| Compound | Space group | System | Functional | Lattice component of thermal conductivity (κl) [W m⁻¹ K⁻¹] | Lattice thermal conductivity without isotope scattering [W m⁻¹ K⁻¹] | κL at 100 nm grain size [W m⁻¹ K⁻¹] | Thermal diffusivity due to phonons [mm²/s] | Isochoric heat capacity Cv [MJ/(m³ K)] | Heat-capacity-weighted anharmonic linewidth (% of frequency) |
|---|---|---|---|---|---|---|---|---|---|
| CrSBr | Pmmn | T = 300 K | r2SCAN+rVV10 | 10 | 11 | 7.0 | 6.1 | 1.69 | 0.73 |
| Ca2HfS4 | Cmmm | T = 600 K | r2SCAN | 2.8 | 2.8 | 2.2 | 1.7 | 1.63 | 4.0 |